Calculated properties

* bulk layered hexagonal (P63/mmc) AlN: PBEsol on r²SCAN+rVV10 geometries (remark: not checked against measurements) energy referenced to the bulk hexagonal wurtzite (P63mc) crystal 183.6 meV per cation